Formula  measured  Method  Calculated band gap [eV]
1T-hafnium disulfide  band gap 2.0 eV (indirect)  DFT-r2SCAN  1.18